With transition-state theory on rev-vdW-DF2//r²SCAN+rVV10, we obtain for tricarbonyl(trimethylenemethane)ruthenium adsorbed on a full inhibitor layer of benzoic acid (bound by PhCOOH → C7H5O2* + ½ H2; 1.9 per nm²), less one molecule per cell, on bare Ru(0001) surface (1.57 nm² cell) (remark: not checked against measurements; with estimated vibrations) an Arrhenius activation energy E_a,des for desorption of the intact molecule, T = 250 °C of 3.38 eV, a 150 °C rate constant for desorption as the intact molecule, as log10(k/s⁻¹) of -22.1, a 250 °C rate constant for desorption as the intact molecule, as log10(k/s⁻¹) of -14.4 and a 350 °C rate constant for desorption as the intact molecule, as log10(k/s⁻¹) of -9.2.

With transition-state theory on r²SCAN+rVV10, we obtain for tricarbonyl(trimethylenemethane)ruthenium adsorbed on a full inhibitor layer of aniline (bound by aniline → aniline*; 3.3 per nm²) on amorphous HfO2 with a surface F density of 6.7 nm⁻² (1.19 nm² cell) (remark: not checked against measurements; one patch of a glass that a learned potential made; the slab has a lower form; with estimated vibrations) an Arrhenius activation energy E_a,des for desorption of the intact molecule, T = 250 °C of 0.50 eV, a log10 of the desorption prefactor of the molecularly adsorbed species in s⁻¹ at 250 °C of 17.6, a 150 °C rate constant for desorption as the intact molecule, as log10(k/s⁻¹) of 11.6 and a 250 °C rate constant for desorption as the intact molecule, as log10(k/s⁻¹) of 12.7.

Calculations on bis(N,N'-diisopropylacetamidinato)cobalt adsorbed on clean TiN (100) facet (1.78 nm² cell) with transition-state theory on rev-vdW-DF2//r²SCAN+rVV10 (remark: not checked against measurements; the adsorbed molecule has a nearly broken bond) yield an Arrhenius activation energy E_a,des for desorption of the intact molecule, T = 250 °C of 2.79 eV, a 150 °C rate constant for desorption as the intact molecule, as log10(k/s⁻¹) of -9.7, a 250 °C rate constant for desorption as the intact molecule, as log10(k/s⁻¹) of -3.3, a 350 °C rate constant for desorption as the intact molecule, as log10(k/s⁻¹) of 1.0 and a 450 °C rate constant for desorption as the intact molecule, as log10(k/s⁻¹) of 4.0.

With transition-state theory on optB88-vdW//r²SCAN+rVV10, we obtain for dicarbonyl(cyclopentadienyl)(ethyl)ruthenium adsorbed on a full inhibitor layer of acetic acid (bound by AcOH + OH* → C2H3O2* + H2O; 3.4 per nm²) on amorphous SiO2 surface with an OH density of 4.1 nm⁻² (1.45 nm² cell) (remark: not checked against measurements; one patch of a glass that a learned potential made; the slab has a lower form; with estimated vibrations) an Arrhenius activation energy E_a,des for desorption of the intact molecule, T = 250 °C of 0.84 eV, a 150 °C rate constant for desorption as the intact molecule, as log10(k/s⁻¹) of 7.9, a 250 °C rate constant for desorption as the intact molecule, as log10(k/s⁻¹) of 9.9 and a 350 °C rate constant for desorption as the intact molecule, as log10(k/s⁻¹) of 11.1.

With transition-state theory on r²SCAN+rVV10, we obtain for tetrakis(dimethylamido)hafnium adsorbed on a full inhibitor layer of isopropanol (bound by iPrOH → C3H7O* + ½ H2; 3.4 per nm²), less one molecule per cell, on bare Cu(111) (1.48 nm² cell) (remark: not checked against measurements; with estimated vibrations) an Arrhenius activation energy E_a,des for desorption of the intact molecule, T = 250 °C of 0.88 eV, a log10 of the desorption prefactor of the molecularly adsorbed species in s⁻¹ at 250 °C of 19.1, a 150 °C rate constant for desorption as the intact molecule, as log10(k/s⁻¹) of 8.6, a 250 °C rate constant for desorption as the intact molecule, as log10(k/s⁻¹) of 10.6 and a 350 °C rate constant for desorption as the intact molecule, as log10(k/s⁻¹) of 12.0.

With transition-state theory on optB88-vdW//r²SCAN+rVV10, we obtain for MoCl5 adsorbed on a full inhibitor layer of octylphosphonic acid (bound by OctPO3H2 → PC8H18O3* + ½ H2; 5.4 per nm²) on bare W(110) surface (1.48 nm² cell) (remark: not checked against measurements; each molecule is taken to wait as the bound ion; the adsorbed precursor is ionized, so this holds only at about one per cell; with estimated vibrations) an Arrhenius activation energy E_a,des for desorption of the intact molecule, T = 400 °C of 1.59 eV, a 250 °C rate constant for desorption as the intact molecule, as log10(k/s⁻¹) of 1.5, a 400 °C rate constant for desorption as the intact molecule, as log10(k/s⁻¹) of 5.0 and a 550 °C rate constant for desorption as the intact molecule, as log10(k/s⁻¹) of 7.1.

With transition-state theory on optB88-vdW//r²SCAN+rVV10, we obtain for MoF6 adsorbed on a full inhibitor layer of (dimethylamino)trimethylsilane (bound by SiMe3(NMe2) → SiC5H14N* + ½ H2; 2.0 per nm²) on bare Mo(110) (1.54 nm² cell) (remark: not checked against measurements; with estimated vibrations) an Arrhenius activation energy E_a,des for desorption of the intact molecule, T = 400 °C of 2.20 eV, a 250 °C rate constant for desorption as the intact molecule, as log10(k/s⁻¹) of -5.0, a 400 °C rate constant for desorption as the intact molecule, as log10(k/s⁻¹) of -0.2 and a 550 °C rate constant for desorption as the intact molecule, as log10(k/s⁻¹) of 2.8.

With transition-state theory on r²SCAN+rVV10, we obtain for MoF6 adsorbed on bare NiSi(010), in the setting Pnma, whose b is the shortest axis (1.13 nm² cell) (remark: not checked against measurements; a lower, reacted state exists; the adsorbed molecule has a nearly broken bond; the slab has a lower form) an Arrhenius activation energy E_a,des for desorption of the intact molecule, T = 250 °C of 3.45 eV, a log10 of the desorption prefactor of the molecularly adsorbed species in s⁻¹ at 250 °C of 15.8, a 150 °C rate constant for desorption as the intact molecule, as log10(k/s⁻¹) of -25.3, a 250 °C rate constant for desorption as the intact molecule, as log10(k/s⁻¹) of -17.4, a 350 °C rate constant for desorption as the intact molecule, as log10(k/s⁻¹) of -12.1 and a 450 °C rate constant for desorption as the intact molecule, as log10(k/s⁻¹) of -8.3.

With transition-state theory on rev-vdW-DF2//r²SCAN+rVV10, we obtain for MoCl5 adsorbed on a full inhibitor layer of 3-hexyne (bound by hexyne + H* → C6H11*; 2.8 per nm²) on native cobalt oxide, modelled as wurtzite CoO(0001) with 5.7 bridging OH/nm² (1.40 nm² cell) (remark: not checked against measurements; the adsorbed precursor is ionized, so this holds only at about one per cell; this method nearly closes the oxide's gap; with estimated vibrations) an Arrhenius activation energy E_a,des for desorption of the intact molecule, T = 400 °C of 0.89 eV, a 250 °C rate constant for desorption as the intact molecule, as log10(k/s⁻¹) of 7.9, a 400 °C rate constant for desorption as the intact molecule, as log10(k/s⁻¹) of 9.9 and a 550 °C rate constant for desorption as the intact molecule, as log10(k/s⁻¹) of 11.1.

With transition-state theory on optB88-vdW//r²SCAN+rVV10, we obtain for bis(ethylcyclopentadienyl)ruthenium adsorbed on a full inhibitor layer of aniline (bound by aniline → C6H6N* + ½ H2; 4.3 per nm²), less one molecule per cell, on clean NiAl (110) facet (0.92 nm² cell) (remark: not checked against measurements; crowded by its periodic images; with estimated vibrations) an Arrhenius activation energy E_a,des for desorption of the intact molecule, T = 250 °C of 0.97 eV, a 150 °C rate constant for desorption as the intact molecule, as log10(k/s⁻¹) of 6.7, a 250 °C rate constant for desorption as the intact molecule, as log10(k/s⁻¹) of 8.9 and a 350 °C rate constant for desorption as the intact molecule, as log10(k/s⁻¹) of 10.4.

Calculations on tetrakis(dimethylamido)hafnium adsorbed on a full inhibitor layer of (dimethylamino)trimethylsilane (bound by SiMe3(NMe2) → SiC5H14N* + ½ H2; 1.9 per nm²), less one molecule per cell, on bare cubic TaN(100), distorted (1.54 nm² cell) with transition-state theory on optB88-vdW//r²SCAN+rVV10 (remark: not checked against measurements; its electronic state is in doubt; the ideal slab's distortion is peculiar to this cell; with estimated vibrations) yield an Arrhenius activation energy E_a,des for desorption of the intact molecule, T = 250 °C of 1.46 eV, a 150 °C rate constant for desorption as the intact molecule, as log10(k/s⁻¹) of 8.2 and a 250 °C rate constant for desorption as the intact molecule, as log10(k/s⁻¹) of 11.6.

Calculations on H2 adsorbed on amorphous WO3 with 4.1 OH per nm² (a model of tungsten's native oxide), carrying the product of O-H* + MoO2Br2 → O-MoO2Br* + HBr (1.46 nm² cell) with transition-state theory on HSE06-D3(BJ)//r²SCAN+rVV10 (remark: not checked against measurements; one patch of a glass that a learned potential made) yield an Arrhenius activation energy E_a,des for desorption of the intact molecule, T = 250 °C of 0.06 eV, a 150 °C rate constant for desorption as the intact molecule, as log10(k/s⁻¹) of 11.9, a 250 °C rate constant for desorption as the intact molecule, as log10(k/s⁻¹) of 12.0, a 350 °C rate constant for desorption as the intact molecule, as log10(k/s⁻¹) of 12.1 and a 450 °C rate constant for desorption as the intact molecule, as log10(k/s⁻¹) of 12.2.